Formula	Symmetry	Functional	Net magnetic moment [μB per atom]
lithium copper silicide (LiCuSi)	P6$_{3}$/mmc	r2SCAN	0.00
Ti2AuN	P63/mmc	r2SCAN	0.00
Ca2SnC6O6N6	R-3	r²SCANh	0.00
K5La3As2S2	P-3m1	r²SCAN+rVV10	0.00
ordered Sb$_{2}$Te$_{1.5}$Se$_{1.5}$	R3m	HSE06+D3	0.00
lithium platinum arsenide (Li$_{2}$Pt$_{2}$As)	Immm	PBEsol	0.00
Mn16Ge3SbTe8	Cmmm	r2SCAN	0.00
CsAlC$_{2}$N$_{4}$	Fdd2	r2SCAN	0.00
scandium cobalt silicide (ScCoSi$_{3}$)	Cmmm	r2SCAN	0.00
platinum aluminum oxide (Pt$_{5}$Al$_{2}$O$_{4}$)	P3m1	r2SCAN	0.00
TaNbFeOsSb2	Pmm2	r2SCAN	0.00
intermetallic PaUTi	P6/mmm	r2SCAN	0.00
hafnium zirconium oxide (Hf$_{2}$ZrO)	Cc	r2SCAN	0.00
intermetallic Pd$_{6}$Ag$_{5}$Zn	P2/m	r2SCAN	0.00
intermetallic Ba$_{3}$AuSn$_{22}$	R3m	r2SCAN	0.00
ordered Ge$_{0.9}$Si$_{0.1}$	Imm2	r2SCAN	0.00